## the aqueous cleavage of the Si-Si bond of SiH2(OH)-SiH3 (a cluster model of silicon) by F⁻ with NH4⁺, 3 further explicit waters, etchant at 1 mol/L, its parts already together, associative path
LC-ωPBE-D3(BJ)/SMD//B3LYP-D4 results
remark: this method missed its lab check
Gibbs energy of activation at 25 °C taken as the largest increase from the reactants or any preceding minimum: 75.8 kJ/mol
log10 of the Eyring rate constant per bond (s⁻¹) at 25 °C and 1 M preassociated etchant: -0.5

## Si–Si bond rupture on H₂O attack in aqueous medium (silicon represented by the cluster SiF3–SiH2OH), 3 further explicit waters, in pure water, associative path
PBE0-D3(BJ)/SMD//B3LYP-D4 results
remark: this method missed its lab check
Gibbs energy of activation at 25 °C taken as the largest increase from the reactants or any preceding minimum: 93.0 kJ/mol
decadic logarithm of the Eyring–Polanyi rate per bond in s⁻¹ at 25 °C in neat water: -3.5